Simulation summary

Formula  Symmetry  Case  Method  Remark  Result
SbAsSe  P4/nmm  -  mBEEF  -  density of states N(E) averaged over approximately EF ± 0.2 eV 0.341 states/eV per atom
Au2GaGe2  Cmc21  -  PBEsol  -  density of states N(E) averaged over approximately EF ± 0.2 eV 0.287 states/eV per atom; Hill-averaged shear modulus GH 20.93 GPa; Young's modulus (Voigt–Reuss–Hill average) 57.95 GPa; ν_VRH 0.384; polycrystalline longitudinal sound velocity 3.354 km s⁻¹; S-wave velocity of the polycrystalline material 1.454 km s⁻¹
rock-salt InTe  -  -  rev-vdW-DF2  -  density of states N(E) averaged over approximately EF ± 0.2 eV 0.492 states/eV per atom; average Fermi velocity 9.508 10⁵ m/s
SrCaAu4Sn4  P4mm  -  PBEsol  doubtful: the k-mesh, or the interpolation on it, may be too coarse  density of states N(E) averaged over approximately EF ± 0.2 eV 0.400 states/eV per atom
Lu2AsTe  P63/mmc  -  MS0  -  density of states N(E) averaged over approximately EF ± 0.2 eV 0.403 states/eV per atom
Sc5RuAu4  P4/mmm  -  LAK  -  density of states N(E) averaged over approximately EF ± 0.2 eV 0.615 states/eV per atom
W2NiPt  Pmm2  at 2 gigapascals  HSE06  -  density of states N(E) averaged over approximately EF ± 0.2 eV 0.466 states/eV per atom; average Fermi velocity 5.200 10⁵ m/s
La5As4Bi  R-3m  -  MS0  -  density of states N(E) averaged over approximately EF ± 0.2 eV 0.138 states/eV per atom
orthorhombic BaVS3  -  -  OFR2  -  density of states N(E) averaged over approximately EF ± 0.2 eV 0.448 states/eV per atom; spin polarization near the Fermi level 74.68 %; max. atomic spin moment ms 0.749 μ_B
Co3CuAl2  P3m1  at 6 gigapascals  v2-sregTM  -  density of states N(E) averaged over approximately EF ± 0.2 eV 0.644 states/eV per atom; spin polarization near the Fermi level -33.92 %; max. atomic spin moment ms 1.426 μ_B
Ta3W  Immm  strained +3.6% in shear between [100] and [010]  HSE06  -  density of states N(E) averaged over approximately EF ± 0.2 eV 0.748 states/eV per atom; average Fermi velocity 5.647 10⁵ m/s; strain energy per atom 4.662 meV per atom; stress in shear 2.306 GPa
Ba4Se3  R-3m  -  PBEsol  -  density of states N(E) averaged over approximately EF ± 0.2 eV 0.524 states/eV per atom; Hill-averaged shear modulus GH 10.50 GPa; Young's modulus (Voigt–Reuss–Hill average) 27.84 GPa; elastic stiffness coefficient c11 44.90 GPa; elastic stiffness coefficient c12 18.02 GPa; elastic stiffness coefficient c13 17.55 GPa